HSE06 gives O vacancy with added H near the amorphous HfO₂/amorphous Al₂O₃ interface (a-HfO₂ side of interface 1, d = 0.9 Å) (remark: one site in one model; a metastable level; the glass itself may hold the carrier; includes a wider rearrangement of the stack; this method missed its lab check) a transition level above valence band of amorphous HfO2 (+1/0) of 4.87 eV. TASK gives O vacancy with added F near the amorphous HfO₂/amorphous SiO₂ interface (a-HfO₂ side of interface 1, d = 2.7 Å) (remark: one site in one model; a metastable level in HSE06; the glass itself may hold the carrier; includes a wider rearrangement of the stack; the same calculation in HSE06 missed its lab check) a transition level above valence band of amorphous HfO2 (0/-1) of 4.90 eV.